| Formula | Space group | Functional | Volume [Å³ per atom] |
|---|---|---|---|
| C14H20Se4 | P21/c | r2SCAN+rVV10 | 10.3 |
| CdSb2O4 | C2/m | r2SCAN+rVV10 | 15.9 |
| BaPrAlSe4 | P21/m | r2SCAN+rVV10 | 28.5 |
| LaScZn17 | R3m | r2SCAN | 15.6 |
| CrFe5Ni6 | C2/m | r2SCAN | 11.3 |
| KHg2F7 | Cmmm | r2SCAN | 16.8 |
| ScMg2Cu | I4/mmm | r2SCAN | 19.5 |
| filled skutterudite BaRu4P12 | - | r2SCAN | 15.8 |